DFT results

| Compound | Symmetry | Case | Functional | Frequency ω at which the normalized cumulative κ_L of 100 nm grains reaches 50% [cm⁻¹] | Frequency ω at which the normalized cumulative κ_L of 100 nm grains reaches 90% [cm⁻¹] |
|---|---|---|---|---|---|
| monoclinic Ca3Ga2N4 | C2/m, #12 | at 300 K | r2SCAN | 109 | 271 |
| InGa3N4 | P3m1 | at 300 K | r2SCAN | 150 | 232 |